First-principles data

crystal & space group & case & method & work function [eV] \\
\hline
HfTaC2 & P4/nmm & (100) surface, 9.6 Å film & DFT-HSE06 & 3.68 \\
Ir2PdGa3 & P4/mmm & (110) surface, 8.2 Å film & r²SCAN+D3(BJ)+SOC & 4.95 \\